First-principles data

A two-dimensional structure of W2Se3S (biaxial in-plane strain ε = +2%) was studied in PET-OMAD-S (machine-learned potential), where its lowest optical-branch frequency at the BZ center (negative for an imaginary mode) equals 97.64 cm^-1.